We ran BLYP+SOC on Cs4CuBr3 in Cmmm, #65 and found that its θ_D from elastic constants is 102.6 K.

We ran DFT (PBEsol) on SrC2-II in C2/c and found that its θ_D from elastic constants is 260.8 K.

We ran DFT (r2SCAN) on HfZrCO in P4/mmm, #123 and found that its θ_D from elastic constants is 525.9 K.

When Hg2SnGeP4 in I-4, #82 is calculated with hybrid DFT (HSE06), the θ_D from elastic constants is 285.5 K.

When RbNaCdSnCl6 in R3, #146 is calculated with DFT (PBEsol), the θ_D from elastic constants is 177.2 K.

When LaPdSn in P63/mmc, #194 is calculated with hybrid DFT (HSE06), the θ_D from elastic constants is 233.0 K.

We ran PET-MAD-S 1.6 (machine-learned potential) on Zr5Nb3Pd2 in Amm2 and found that its θ_D from elastic constants is 214.5 K.

When La3AsO6 in R-3, #148 is calculated with DFT (PBEsol), the θ_D from elastic constants is 335.8 K.

When W4C3 in Cmmm is calculated with DFT (PBEsol), the θ_D from elastic constants is 530.1 K.

We ran DFT (LDA) on Cd4S2SeTe in I-4, #82 and found that its θ_D from elastic constants is 196.2 K.

When MgY2HfO6 in R-3 is calculated with HSEsol, the θ_D from elastic constants is 487.3 K.

We ran HSEsol on W2SiP in P4mm, #99 and found that its θ_D from elastic constants is 540.4 K.

We ran DFT (PBEsol) on BaSrIn2 in P4/mmm, #123 and found that its θ_D from elastic constants is 179.1 K.

When V5Au in Cmmm, #65 is calculated with DFT (PBEsol), the θ_D from elastic constants is 406.4 K.

We ran DFT (PBEsol) on Zn2Cd4SeTe5 in P3m1, #156 and found that its θ_D from elastic constants is 180.1 K.

When SrZn3 in R-3m is calculated with DFT (PBEsol), the θ_D from elastic constants is 252.3 K.

We ran DFT (PBEsol) on AgSeO3 in P21/m, #11 and found that its θ_D from elastic constants is 341.3 K.

When ScGa2AlN4 in P2/m is calculated with DFT (PBEsol), the θ_D from elastic constants is 756.5 K.

We ran DFT (PBEsol) on CsBiS2 in R-3m, #166 and found that its θ_D from elastic constants is 214.2 K.

We ran DFT (PBEsol) on FrK3Br4 in Cmmm, #65 and found that its θ_D from elastic constants is 138.2 K.

When PbCdSTe in R3m, #160 is calculated with DFT (r2SCAN), the θ_D from elastic constants is 127.5 K.

When TiWCN in Pmn21, #31 is calculated with DFT (PBEsol), the θ_D from elastic constants is 679.7 K.

When Ga3AlSbAs3 in Pmm2, #25 is calculated with GFN1-xTB (tight binding), the θ_D from elastic constants is 243.1 K.

We ran SevenNet-l3i5 (machine-learned potential) on MnAs4 in P-1, #2 (remark: doubtful) and found that its θ_D from elastic constants is 276.3 K.